DFT results

RuCl3 adsorbed on the (100) facet of RuAl with Al as the terminating layer | RPBE//rev-vdW-DF2 (remark: the same calculation in rev-vdW-DF2 missed its lab check; a bond is so stretched that an adsorbate may be little more than its pieces; some starts fell apart, so it may be short-lived) | E_ads (negative if bound) -4.74 eV | formation energy referenced to solid Ru and gas-phase HCl and H2 -2.54 eV
Mo(110) (clean surface), F atom (bonded to 3 Mo of the surface; one of 6 alike) of reacted SF6 (split into S (on Mo) and 6 × F (on Mo)), adsorbed at a surface density of 0.89 × 10¹⁴ per cm² | r2SCAN+rVV10 (remark: other products may be lower) | shortest adsorbate–surface F–Mo distance 2.10 Å | d_max(F–Mo) to the surface 2.36 Å | height above the topmost non-hydrogen atom of the adsorbate-free surface 1.5 Å
tetragonal rutile stannic oxide, point defect Al_Sn, charge 0, spin 1/2, about C2v symmetry, nucleus: Sn with 6 O at 2.06 to 2.11 Å, 4.8 Å from the atom with the most spin | PBEsol on HSE06 geometries (remark: the isotropic part lacks core polarization) | isotropic ¹¹⁹Sn hyperfine coupling constant A_iso 22.2 MHz | axial hyperfine parameter b(¹¹⁹Sn) in A∥ = a + 2b 0.40 MHz
amorphous In-Ga-Zn oxide (In:Ga:Zn = 5:1:6), H atom (of a hydroxyl; nearest O at 0.979 and 2.02 Å; its O has In at 2.10 Å (which has 4 O), In at 2.26 Å (6 O)) at interstitial H (charge +1; as a hydroxyl; nearest metals Zn at 2.5 Å, Zn at 2.6 Å, In at 2.6 Å, In at 2.6 Å and In at 2.8 Å) | LAK on r2SCAN geometries (remark: such values missed their lab check, which had only other elements; a learned potential made the glass) | C_Q(²H) 0.256 MHz | asymmetry parameter of the nuclear quadrupole interaction 0.05
the gas-phase reaction Ba(OtBu)2 → Ba(OtBu) + OtBu | a collision-limit estimate on ωB97M(2)//PBE0-D3(BJ) (remark: not checked against measurements) | log10 k_∞ (s⁻¹), upper bound, 200 °C -25.2 | log10 k_∞ (s⁻¹), upper bound, 300 °C -17.6 | log10 k_∞ (s⁻¹), upper bound, 400 °C -12.3
TiCpCl2 adsorbed on Al-terminated Al3Ti(110) | RPBE//rev-vdW-DF2 (remark: the same calculation in rev-vdW-DF2 missed its lab check) | E_f (vs. Ti(s), CH4(g), HCl(g), H2(g)) 2.69 eV
amorphous oxide with a metal composition of In:Ga:Zn = 1:3:6, Zn atom (bonded to 4 O at 1.88 to 1.99 Å), defect-free, melt-quenched sample 1 | LAK on r2SCAN geometries (remark: such values missed their lab check; a learned potential made the glass) | ⁶⁷Zn NQCC (C_Q) -17.1 MHz
CH3NH2* fragmentation step giving CH3* + NH2* on a CoAl(110) slab with an Al/Co mixed termination | optB88-vdW//rev-vdW-DF2 (remark: the same calculation in rev-vdW-DF2 missed its lab check) | forward barrier E_a,fwd, referenced to the adsorbed reactant 2.05 eV | transition-state energy relative to the gas-phase reactant 0.96 eV